First-principles data

PBEsol ΔSCF on r2SCAN+rVV10 geometries run on dried amorphous SiO2, with strained, exposed Si and 1.4 free OH per nm², O atom (in C5H7O2; bonded to C, and to Si of the surface; O-C 1.27 Å, O-surface Si 1.92 Å) of reacted acetylacetone (enol) (split into C5H7O2 (on Si) and H (on O)), coverage 0.69 per nm² (remark: not checked against measurements; one small patch, and a learned potential made the glass; the surface is metastable, as it has a lower form; other products may be lower) finished: ΔEB(O 1s) vs. C-bound O in Hacac(g) = 1.16 eV
optB88-vdW//rev-vdW-DF2 run on cyclo[CH2CH2CH2CH2CH]* → cyclo[CH2CH2CH2CHCH]* + H* on Al/Ir-terminated IrAl(110) (remark: the same calculation in rev-vdW-DF2 missed its lab check) finished: activation energy from the adsorbed reactant = 0.58 eV
hybrid DFT (HSE06) run on molecular N2 at an interstitial site in a-Ga-Zn-O (Ga:Zn atomic ratio 2:1), next to a void, where at charge 0 it settles as molecular N2, both N atoms lacking metal bonds, Fermi level at the bottom of the conduction band, N2 gas as the reference state (remark: a learned potential made the glass; not checked against measurements; without dispersion; one site in one model) finished: formation energy of the defect in the 0 charge state = 0.60 eV
r2SCAN+rVV10 run on pristine Si(100) in the p(2×2) asymmetric-dimer structure, etch step ClF3(g) → ClF (near the surface, with no covalent bond to it) + 2 F (each on 1 Si) (ClF3 breaking its Cl-F bond), lateral cell size: 1.18 nm² (remark: not checked against measurements) finished: energy of the product state with respect to the non-interacting reactants = -8.16 eV
DFT (r2SCAN) run on zinc-blende AlAs (space group F-43m), Co on Al's site, in its lowest form at each charge (remark: not checked against measurements) finished: (0/−) CTL above the VBM = 0.30 eV, pressure derivative of the (0/-1) level position above the valence-band maximum = 14 meV/GPa, d[EC − ε(0/-1)]/dP = -34 meV/GPa
PBE0-D3(BJ) run on gaseous SeH(SiH3) finished: dipole moment = 0.80 D, HOMO energy level = -7.09 eV, calculated HOMO–LUMO gap = 6.53 eV, E_ZPVE = 85.6 kJ/mol, S°_298 = 287 J/(mol K), harmonic frequency of the strongest IR band = 905 cm-1
DLPNO-CCSD(T)/CBS//B3LYP-D4 plus ωB97M-V/SMD solvation with no outer waters and a literature proton hydration energy run on C6H6O(aq) ⇌ H⁺(aq) + C6H5O⁻(aq), ligand, in any protonation state: phenolate (remark: the same calculation in ωB97M-V/SMD missed its lab check; the method's mean absolute error on like measurements is 3.2 log units) finished: pKa value at 25 °C = 16.5
DFT (r2SCAN) run on amorphous In-Ga-Zn oxide (In:Ga:Zn = 2:3:1), O atom (bonded to 1 In and 2 Ga; 3.93 Å from the defect) at an O vacancy holding one H (charge +1; as H on metal; the missing O was bonded to 2 In and 1 Ga; nearest metals Ga at 1.7 Å, In at 2.1 Å, In at 3.3 Å, In at 3.5 Å and Ga at 3.6 Å) (remark: such values missed their lab check; a learned potential made the glass) finished: ¹⁷O NMR quadrupolar coupling parameter C_Q = 5.78 MHz, quadrupolar asymmetry parameter ηQ = 0.15
LAK on r2SCAN geometries run on amorphous In-Ga-Zn oxide (In:Ga:Zn = 2:2:1), Zn atom (bonded to 4 O; 3.65 Å from the defect) at interstitial H (charge -1; as H on metal; nearest metals Zn at 1.6 Å, In at 2.1 Å, Ga at 2.7 Å, In at 2.8 Å and In at 3.3 Å) (remark: such values missed their lab check; a learned potential made the glass; usually not the lowest form at this charge; includes a lasting rearrangement of the glass) finished: QCC C_Q for Zn-67 = -16.2 MHz
DFT (r2SCAN) run on a-InGaZnO4 obtained at a quenching rate of 270 K ps⁻¹, Zn atom (bonded to 3 O and 1 H; to 4 O without the defect; 1.97 Å from the defect) at an O vacancy holding one H (charge -1; as H on metal; the missing O was bonded to 1 In, 1 Ga and 2 Zn; nearest metals Ga at 1.9 Å, In at 2.2 Å, Zn at 2.2 Å, Zn at 2.7 Å and Zn at 3.6 Å) (remark: not checked against measurements; a learned potential made the glass; it may ionize in a larger cell; metals trap two of the electrons, and in HSE06 such forms are almost never as stable as charge +1; without the cell's charged background, about 0.2 eV higher per unit of positive charge; with the core hole its sign may differ) finished: initial-state Zn 1s core-level binding energy shift relative to the Zn average in the defect-free film = 0.44 eV, initial-state zinc 1s core-electron binding energy minus that of the same atom without the defect = 0.57 eV
ωB97M-V//ωB97X-D3(BJ) run on gaseous Pt(CO)2(SMe2), name: dicarbonyl(dimethyl sulfide)platinum finished: C 2p contribution to the orbital occupied by the extra electron at the optimized anion geometry = 54 %, O 2p contribution to the orbital occupied by the extra electron at the optimized anion geometry = 18 %, fraction of the relaxed anion's excess-electron orbital outside the occupied free-atom shells = 20 %, r_rms (added-electron orbital, anion at its optimized geometry) = 2.6 Å
PBE0-D3(BJ)/SMD//B3LYP-D4 run on the aqueous cleavage of the Si-C bond of Si(OH)3-CH(SiH3)2 (a cluster model of SiC or SiCO) by water, 3 further explicit waters, in pure water, associative path (remark: this method missed its lab check) finished: ΔG(separated reactants → reactant complex) at 25 °C = 7.4 kJ/mol, G(adduct intermediate) − G(separated reactants) at 25 °C = 103.7 kJ/mol, Gibbs free energy of TS2 (Si–C bond cleavage with 3 H transfers) relative to the separated reactants at 25 °C = 145.5 kJ/mol, relative Gibbs energy of the post-reaction complex (25 °C, separated reactants as zero) = -61.9 kJ/mol